{"compound": "CaAl2C2", "space_group": "#164", "method": "DFT (r2SCAN)", "volume per atom [Å3/atom]": 13}
{"compound": "KAuS2", "space_group": "#47", "method": "DFT (PBEsol)", "volume per atom [Å3/atom]": 26}